First-principles data

crystal, system, functional, strain energy [meV/atom]
α-CuGaO₂, +2% biaxial strain parallel to (0001), DFT (LDA), 5.705